| Formula | Symmetry | Theory | Remark | Result |
|---|---|---|---|---|
| Mo2Fe4O9 | P-1, triclinic | r²SCANh | the magnetic order is undecided | max. atomic moment 3.84 μ_B; magnetization 0.07 T; energy gain of the FM state over the most stable alternative spin configuration -69 meV per magnetic atom |
| CdCuO2 | P4/mmm, tetragonal | r²SCAN+U | - | average volume per atom 11.5 Å^3/atom |
| ZrMgLu3N5 | P3m1, trigonal | r2SCAN | - | average volume per atom 13.1 Å^3/atom |
| RbRaAs | P63/mmc | HSE06 | - | calculated smallest valence-to-conduction band separation at the same k-point 0.90 eV |